Task: estimate the hybrid DFT (HSE06) result for the rubidium potassium copper carbide RbKCu2C4 (Pmmm, No. 47) (superlattice, 2/2 stacking).
Answer: mean distance from Rb to its 8 nearest neighbours 3.328 Å